First-principles data

When AlMgSi in Pnma, No. 62 ((011) single crystal, in-plane transport perpendicular to [100], fully diffuse surface scattering (p = 0)) is calculated with r2SCAN + a Boltzmann size-effect model (remark: not checked against measurements; its bulk resistivity comes from a calculation that missed its lab check), the ρ(295 K) of a square wire, w = h = 5 nm is 31.8 uOhm cm, the ρ(295 K) of a square wire, w = h = 10 nm is 20.7 uOhm cm and the ρ(295 K) of a square wire, w = h = 20 nm is 15.1 uOhm cm.
When elemental gallium in Cmcm, No. 63 ((011) single crystal, in-plane transport perpendicular to [100], fully diffuse surface scattering (p = 0)) is calculated with r2SCAN + a Boltzmann size-effect model (remark: not checked against measurements; the lattice has imaginary phonons at 295 K in one or more functionals), the ρ(295 K) of a square wire, w = h = 5 nm is 24.6 uOhm cm, the ρ(295 K) of a square wire, w = h = 10 nm is 17.0 uOhm cm and the ρ(295 K) of a square wire, w = h = 20 nm is 13.2 uOhm cm.
We ran RPBE + a Boltzmann size-effect model on B20 rhodium monosilicide in P213, No. 198 (no grain boundaries, completely diffuse surface scattering, orientation average) (remark: not checked against measurements; its bulk resistivity comes from a calculation that missed its lab check; leaves out conduction by topological surface states) and found that its ρ(295 K) of a square wire, w = h = 5 nm is 224 uOhm cm, its ρ(295 K) of a square wire, w = h = 10 nm is 149 uOhm cm, its ρ(295 K) of a square wire, w = h = 20 nm is 110 uOhm cm and its ρ(295 K) of a square wire, w = h = 50 nm is 86.1 uOhm cm.
We ran r2SCAN + a Boltzmann size-effect model on Ag2SrGe2 in I4/mmm, No. 139 ((110) single crystal, in-plane transport perpendicular to [1-11], fully diffuse surface scattering (p = 0)) (remark: not checked against measurements; its bulk resistivity comes from a calculation that missed its lab check) and found that its ρ(295 K) of a square wire, w = h = 5 nm is 50.0 uOhm cm, its ρ(295 K) of a square wire, w = h = 10 nm is 31.6 uOhm cm and its ρ(295 K) of a square wire, w = h = 20 nm is 22.3 uOhm cm.
When Au2YSi2 in I4/mmm, No. 139 ((100) single crystal, in-plane transport perpendicular to [010], fully diffuse surface scattering (p = 0)) is calculated with r2SCAN + a Boltzmann size-effect model (remark: not checked against measurements; its bulk resistivity comes from a calculation that missed its lab check), the ρ(295 K) of a square wire, w = h = 5 nm is 44.9 uOhm cm, the ρ(295 K) of a square wire, w = h = 10 nm is 31.1 uOhm cm and the ρ(295 K) of a square wire, w = h = 20 nm is 24.1 uOhm cm.
We ran r2SCAN + a Boltzmann size-effect model on L12 LuAl3 ((111) single crystal, in-plane transport perpendicular to [10-1], fully diffuse surface scattering (p = 0)) (remark: not checked against measurements; its bulk resistivity comes from a calculation that missed its lab check) and found that its ρ(295 K) of a square wire, w = h = 5 nm is 32.3 uOhm cm, its ρ(295 K) of a square wire, w = h = 10 nm is 19.6 uOhm cm and its ρ(295 K) of a square wire, w = h = 20 nm is 13.1 uOhm cm.
We ran r2SCAN + a Boltzmann size-effect model on Nb2B3 in Cmcm, No. 63 ((011) single crystal, in-plane transport perpendicular to [100], fully diffuse surface scattering (p = 0)) (remark: not checked against measurements; its bulk resistivity comes from a calculation that missed its lab check) and found that its ρ(295 K) of a square wire, w = h = 5 nm is 46.4 uOhm cm, its ρ(295 K) of a square wire, w = h = 10 nm is 31.2 uOhm cm and its ρ(295 K) of a square wire, w = h = 20 nm is 23.5 uOhm cm.
When CrB-type AlHf (no grain boundaries, completely diffuse surface scattering, orientation average) is calculated with PBEsol + a Boltzmann size-effect model (remark: not checked against measurements; its bulk resistivity comes from a calculation that missed its lab check), the ρ(295 K) of a square wire, w = h = 5 nm is 70.7 uOhm cm, the ρ(295 K) of a square wire, w = h = 10 nm is 52.8 uOhm cm, the ρ(295 K) of a square wire, w = h = 20 nm is 44.1 uOhm cm and the ρ(295 K) of a square wire, w = h = 50 nm is 39.3 uOhm cm.
We ran r2SCAN + a Boltzmann size-effect model on L12 InMg3 (J ∥ [100] on (001), single crystal, Fuchs-Sondheimer-type diffuse surfaces with p = 0) (remark: not checked against measurements; its bulk resistivity comes from a calculation that missed its lab check) and found that its ρ(295 K) of a square wire, w = h = 5 nm is 24.6 uOhm cm, its ρ(295 K) of a square wire, w = h = 10 nm is 15.3 uOhm cm and its ρ(295 K) of a square wire, w = h = 20 nm is 10.6 uOhm cm.
We ran r2SCAN + a Boltzmann size-effect model on B19 IrW in Pmma, No. 51 (J ∥ [1-10] on (111), single crystal, Fuchs-Sondheimer-type diffuse surfaces with p = 0) (remark: not checked against measurements; its bulk resistivity comes from a calculation that missed its lab check) and found that its ρ(295 K) of a square wire, w = h = 5 nm is 26.2 uOhm cm, its ρ(295 K) of a square wire, w = h = 10 nm is 19.0 uOhm cm and its ρ(295 K) of a square wire, w = h = 20 nm is 15.3 uOhm cm.
We ran r2SCAN + a Boltzmann size-effect model on D022-Ga3Ti (J ∥ [010] on (100), single crystal, Fuchs-Sondheimer-type diffuse surfaces with p = 0) (remark: not checked against measurements; its bulk resistivity comes from a calculation that missed its lab check) and found that its ρ(295 K) of a square wire, w = h = 5 nm is 45.0 uOhm cm, its ρ(295 K) of a square wire, w = h = 10 nm is 27.9 uOhm cm and its ρ(295 K) of a square wire, w = h = 20 nm is 19.2 uOhm cm.
We ran r2SCAN + a Boltzmann size-effect model on NiAs-type SnIr (J ∥ [0001] on (11-20), single crystal, Fuchs-Sondheimer-type diffuse surfaces with p = 0) (remark: not checked against measurements; its bulk resistivity comes from a calculation that missed its lab check) and found that its ρ(295 K) of a square wire, w = h = 5 nm is 54.2 uOhm cm, its ρ(295 K) of a square wire, w = h = 10 nm is 35.5 uOhm cm and its ρ(295 K) of a square wire, w = h = 20 nm is 25.6 uOhm cm.
We ran r2SCAN + a Boltzmann size-effect model on FeB-type titanium monosilicide in Pnma, No. 62 ((110) single crystal, in-plane transport perpendicular to [001], fully diffuse surface scattering (p = 0)) (remark: not checked against measurements; its bulk resistivity comes from a calculation that missed its lab check) and found that its ρ(295 K) of a square wire, w = h = 5 nm is 76.8 uOhm cm, its ρ(295 K) of a square wire, w = h = 10 nm is 48.9 uOhm cm and its ρ(295 K) of a square wire, w = h = 20 nm is 34.5 uOhm cm.
When wolfram in Im-3m, No. 229 (no grain boundaries, completely diffuse surface scattering, orientation average) is calculated with r2SCAN + a Boltzmann size-effect model (remark: not checked against measurements), the ρ(295 K) of a square wire, w = h = 5 nm is 22.2 uOhm cm, the ρ(295 K) of a square wire, w = h = 10 nm is 13.6 uOhm cm, the ρ(295 K) of a square wire, w = h = 20 nm is 9.19 uOhm cm and the ρ(295 K) of a square wire, w = h = 50 nm is 6.54 uOhm cm.
When YCu2Si2 in I4/mmm ((111) top surface, current along [1-10], single crystal with fully diffuse surfaces) is calculated with r2SCAN + a Boltzmann size-effect model (remark: not checked against measurements; its bulk resistivity comes from a calculation that missed its lab check), the ρ(295 K) of a square wire, w = h = 5 nm is 34.5 uOhm cm, the ρ(295 K) of a square wire, w = h = 10 nm is 22.3 uOhm cm and the ρ(295 K) of a square wire, w = h = 20 nm is 16.1 uOhm cm.
When Re2C in P63/mmc, No. 194 ((10-11) single crystal, in-plane transport perpendicular to [-12-10], fully diffuse surface scattering (p = 0)) is calculated with r2SCAN + a Boltzmann size-effect model (remark: not checked against measurements; its bulk resistivity comes from a calculation that missed its lab check), the ρ(295 K) of a square wire, w = h = 5 nm is 13.8 uOhm cm, the ρ(295 K) of a square wire, w = h = 10 nm is 9.25 uOhm cm and the ρ(295 K) of a square wire, w = h = 20 nm is 6.94 uOhm cm.
We ran PBEsol + a Boltzmann size-effect model on hcp zinc metal (no grain boundaries, completely diffuse surface scattering, orientation average) (remark: not checked against measurements) and found that its ρ(295 K) of a square wire, w = h = 5 nm is 24.1 uOhm cm, its ρ(295 K) of a square wire, w = h = 10 nm is 14.7 uOhm cm, its ρ(295 K) of a square wire, w = h = 20 nm is 9.97 uOhm cm and its ρ(295 K) of a square wire, w = h = 50 nm is 7.12 uOhm cm.
We ran r2SCAN + a Boltzmann size-effect model on ditantalum silicide in I4/mcm, No. 140 (J ∥ [001] on (100), single crystal, Fuchs-Sondheimer-type diffuse surfaces with p = 0) (remark: not checked against measurements; its bulk resistivity comes from a calculation that missed its lab check) and found that its ρ(295 K) of a square wire, w = h = 5 nm is 45.7 uOhm cm, its ρ(295 K) of a square wire, w = h = 10 nm is 37.2 uOhm cm and its ρ(295 K) of a square wire, w = h = 20 nm is 32.6 uOhm cm.
When Ru2YSi2 in I4/mmm, No. 139 (J ∥ [010] on (100), single crystal, Fuchs-Sondheimer-type diffuse surfaces with p = 0) is calculated with r2SCAN + a Boltzmann size-effect model (remark: not checked against measurements; its bulk resistivity comes from a calculation that missed its lab check), the ρ(295 K) of a square wire, w = h = 5 nm is 58.6 uOhm cm, the ρ(295 K) of a square wire, w = h = 10 nm is 37.7 uOhm cm and the ρ(295 K) of a square wire, w = h = 20 nm is 27.4 uOhm cm.
When Fe2P-type dipalladium silicide ((11-20) single crystal, in-plane transport perpendicular to [0001], fully diffuse surface scattering (p = 0)) is calculated with r2SCAN + a Boltzmann size-effect model (remark: not checked against measurements; its bulk resistivity comes from a calculation that missed its lab check; the phonons aren't converged), the ρ(295 K) of a square wire, w = h = 5 nm is 75.0 uOhm cm, the ρ(295 K) of a square wire, w = h = 10 nm is 49.0 uOhm cm and the ρ(295 K) of a square wire, w = h = 20 nm is 36.2 uOhm cm.
When Al3Zr4 in P6/mmm, No. 191 ((10-10) single crystal, in-plane transport perpendicular to [0001], fully diffuse surface scattering (p = 0)) is calculated with r2SCAN + a Boltzmann size-effect model (remark: not checked against measurements; its bulk resistivity comes from a calculation that missed its lab check), the ρ(295 K) of a square wire, w = h = 5 nm is 67.6 uOhm cm, the ρ(295 K) of a square wire, w = h = 10 nm is 48.5 uOhm cm and the ρ(295 K) of a square wire, w = h = 20 nm is 38.7 uOhm cm.
We ran r2SCAN + a Boltzmann size-effect model on InPtLi2 in F-43m, No. 216 (J ∥ [1-10] on (110), single crystal, Fuchs-Sondheimer-type diffuse surfaces with p = 0) (remark: not checked against measurements; its bulk resistivity comes from a calculation that missed its lab check) and found that its ρ(295 K) of a square wire, w = h = 5 nm is 27.2 uOhm cm, its ρ(295 K) of a square wire, w = h = 10 nm is 17.8 uOhm cm and its ρ(295 K) of a square wire, w = h = 20 nm is 13.1 uOhm cm.
We ran r2SCAN with spin–orbit coupling + a Boltzmann size-effect model on Os2Lu in P63/mmc, No. 194 (no grain boundaries, completely diffuse surface scattering, orientation average) (remark: not checked against measurements; its bulk resistivity comes from a calculation that missed its lab check; the mean free path is too short for Boltzmann transport to be reliable) and found that its ρ(295 K) of a square wire, w = h = 5 nm is 160 uOhm cm, its ρ(295 K) of a square wire, w = h = 10 nm is 145 uOhm cm, its ρ(295 K) of a square wire, w = h = 20 nm is 137 uOhm cm and its ρ(295 K) of a square wire, w = h = 50 nm is 133 uOhm cm.
When C40 vanadium disilicide (no grain boundaries, completely diffuse surface scattering, orientation average) is calculated with r2SCAN + a Boltzmann size-effect model (remark: not checked against measurements; its bulk resistivity comes from a calculation that missed its lab check), the ρ(295 K) of a square wire, w = h = 5 nm is 94.9 uOhm cm, the ρ(295 K) of a square wire, w = h = 10 nm is 75.8 uOhm cm, the ρ(295 K) of a square wire, w = h = 20 nm is 66.4 uOhm cm and the ρ(295 K) of a square wire, w = h = 50 nm is 60.9 uOhm cm.
We ran r2SCAN + a Boltzmann size-effect model on diiridium phosphide in Fm-3m, No. 225 ((110) single crystal, in-plane transport perpendicular to [1-10], fully diffuse surface scattering (p = 0)) (remark: not checked against measurements; its bulk resistivity comes from a calculation that missed its lab check; the lattice has imaginary phonons at 295 K in one or more functionals) and found that its ρ(295 K) of a square wire, w = h = 5 nm is 18.5 uOhm cm, its ρ(295 K) of a square wire, w = h = 10 nm is 11.1 uOhm cm and its ρ(295 K) of a square wire, w = h = 20 nm is 7.34 uOhm cm.
We ran RPBE + a Boltzmann size-effect model on YNi2Ge2 in I4/mmm (averaged over orientations, single crystal with fully diffuse surfaces) (remark: not checked against measurements; its bulk resistivity comes from a calculation that missed its lab check) and found that its ρ(295 K) of a square wire, w = h = 5 nm is 52.0 uOhm cm, its ρ(295 K) of a square wire, w = h = 10 nm is 39.3 uOhm cm, its ρ(295 K) of a square wire, w = h = 20 nm is 33.0 uOhm cm and its ρ(295 K) of a square wire, w = h = 50 nm is 29.3 uOhm cm.
We ran r2SCAN + a Boltzmann size-effect model on fcc Ir in Fm-3m (averaged over orientations, single crystal with fully diffuse surfaces) (remark: not checked against measurements) and found that its ρ(295 K) of a square wire, w = h = 5 nm is 11.9 uOhm cm, its ρ(295 K) of a square wire, w = h = 10 nm is 8.22 uOhm cm, its ρ(295 K) of a square wire, w = h = 20 nm is 6.35 uOhm cm and its ρ(295 K) of a square wire, w = h = 50 nm is 5.29 uOhm cm.
When C15 Cr2Ti (J ∥ [10-1] on (111), single crystal, Fuchs-Sondheimer-type diffuse surfaces with p = 0) is calculated with r2SCAN + a Boltzmann size-effect model (remark: not checked against measurements; its bulk resistivity comes from a calculation that missed its lab check), the ρ(295 K) of a square wire, w = h = 5 nm is 38.8 uOhm cm, the ρ(295 K) of a square wire, w = h = 10 nm is 26.7 uOhm cm and the ρ(295 K) of a square wire, w = h = 20 nm is 20.3 uOhm cm.
When D022 Al3V in I4/mmm ((001) top surface, current along [100], single crystal with fully diffuse surfaces, D022 structure) is calculated with r2SCAN + a Boltzmann size-effect model (remark: not checked against measurements; its bulk resistivity comes from a calculation that missed its lab check), the ρ(295 K) of a square wire, w = h = 5 nm is 293 uOhm cm, the ρ(295 K) of a square wire, w = h = 10 nm is 173 uOhm cm and the ρ(295 K) of a square wire, w = h = 20 nm is 110 uOhm cm.
We ran r2SCAN + a Boltzmann size-effect model on InHfCu2 in Fm-3m, No. 225 ((110) single crystal, in-plane transport perpendicular to [1-10], fully diffuse surface scattering (p = 0)) (remark: not checked against measurements; its bulk resistivity comes from a calculation that missed its lab check) and found that its ρ(295 K) of a square wire, w = h = 5 nm is 29.1 uOhm cm, its ρ(295 K) of a square wire, w = h = 10 nm is 21.3 uOhm cm and its ρ(295 K) of a square wire, w = h = 20 nm is 17.1 uOhm cm.
We ran r2SCAN + a Boltzmann size-effect model on Ga3Ni2 in P-3m1, No. 164 (J ∥ [-12-10] on (10-10), single crystal, Fuchs-Sondheimer-type diffuse surfaces with p = 0) (remark: not checked against measurements; its bulk resistivity comes from a calculation that missed its lab check) and found that its ρ(295 K) of a square wire, w = h = 5 nm is 28.4 uOhm cm, its ρ(295 K) of a square wire, w = h = 10 nm is 17.2 uOhm cm and its ρ(295 K) of a square wire, w = h = 20 nm is 11.5 uOhm cm.
When ScGe in Cmcm ((011) top surface, current along [100], single crystal with fully diffuse surfaces) is calculated with r2SCAN + a Boltzmann size-effect model (remark: not checked against measurements; its bulk resistivity comes from a calculation that missed its lab check), the ρ(295 K) of a square wire, w = h = 5 nm is 202 uOhm cm, the ρ(295 K) of a square wire, w = h = 10 nm is 131 uOhm cm and the ρ(295 K) of a square wire, w = h = 20 nm is 95.0 uOhm cm.